Formula & System & Functional & Remark & ¹⁷O quadrupole coupling constant (C_Q) [MHz] \\
\hline
amorphous InGaZnO4 quenched at 3 K/ps & O atom (bonded to 1 In, 2 Ga and 1 Zn; 3.17 Å from the defect) at an O vacancy holding one H (charge -1; as H on metal; the missing O was bonded to 2 In and 1 Ga; nearest metals Ga at 1.5 Å, In at 1.8 Å, In at 2.3 Å, Zn at 3.1 Å and Zn at 3.2 Å) & LAK on r2SCAN geometries & such values missed their lab check; a learned potential made the glass; it may ionize in a larger cell; metals trap two of the electrons, and in HSE06 such forms are almost never as stable as charge +1 & 1.61 \\